First-principles data

Calculations on WTa₂S₄Se₂ [#156] with DFT-LDA yield an electronic density of states near the Fermi level (within about 0.2 eV) of 0.581 states/eV per atom.